## GaAl5P6 (P3m1), neutral Al vacancy (site 5 of 5), 36-atom cell
r²SCAN results
remark: doubtful: the moment doesn't fit the electron count, so bands are partly filled on this k-mesh
cell spin magnetic moment: 1.125 μ_B
largest local spin magnetic moment μ_spin: 0.300 μ_B

## TaMoN2 (P-3m1), Sn substituting for Mo (site 1 of 2), 1 in 8
vdW-DF-cx results
remark: doubtful: it includes the strain energy of another functional's geometry
substitution energy E_sub: 4.67 eV

## zinc-blende indium monobismuthide, Cd_In, site fraction 1/16
PET-OMat-S (machine-learned potential) results
substitution energy E_sub: 0.28 eV

## MoH (P42/mmc), F_H, doped with 6.25% fluorine
PBEsol results
cell parameter a: 2.959 Å
c lattice constant: 4.345 Å
average distance from the dopant site to its 4 nearest neighbors: 2.145 Å
ΔV/V (per-atom volumes): 2.899 %